Simulation summary

According to PBEsol, Au₂GaAl₃ [#115] has a net spin moment of 0.00 μ_B/atom.
According to PBEsol, Zr2Nb2MoAl [Ama2] has a net spin moment of 0.00 μ_B/atom.
At the r2SCAN+U level, NaCoO₂ [#122] shows a net spin moment of 0.00 μ_B/atom.
At the PBEsol level, SrMg₂Zn₂ [#139] shows a net spin moment of 0.00 μ_B/atom.
According to r²SCAN, BaSiO₃ [#36] has a net spin moment of 0.00 μ_B/atom.
According to rev-vdW-DF2, Ta2H [Cm] has a net spin moment of 0.00 μ_B/atom.
According to r²SCAN, LiMoP [F-43m] has a net spin moment of 0.36 μ_B/atom.
According to r²SCAN, Sc2UO5F2 [Cmmm] has a net spin moment of 0.00 μ_B/atom.